Simulation summary

An iridium-for-palladium substitution (Ir_Pd) (6-fold site) in Pd2TlSe3 (palladium thallium selenide) (space group P-3m1, trigonal) (substitution level 1/12) was studied in MS2 (remark: doubtful: it includes the strain energy of another functional's geometry), where its substitution energy equals 0.65 eV.